PBEsol gives monoclinic NaOH (P2₁/m) a unit-cell parameter a of 3.403 Å, a lattice parameter b of 3.373 Å and a lattice constant c of 5.664 Å.
PBEsol predicts that a Mn_{Bi} center in a sheet of BiSbTe₃ (1 in 4) has a unit-cell parameter a of 4.235 Å, a lattice parameter b of 7.325 Å, a thickness excluding van der Waals radii of 7.488 Å, an average distance from the dopant site to its 6 nearest neighbors of 2.784 Å and a per-atom area change ΔA/A_0 of -2.252 %.
rVV10 predicts that a Ge_{Sb} center in SbNbS₄ (P6̄m2) (25% Ge) has a unit-cell parameter a of 3.486 Å, a lattice constant c of 12.10 Å, an average distance from the dopant site to its 6 nearest neighbors of 2.545 Å and a change in cell volume per atom of -2.759 %.
PBEsol gives F substituting for O (next to 4 Mg) in Mg2Zn3O5 (I-4m2) (20% F) a unit-cell parameter a of 3.347 Å, a lattice constant c of 22.43 Å, an average distance from the dopant site to its 4 nearest neighbors of 2.131 Å and a change in cell volume per atom of 5.865 %.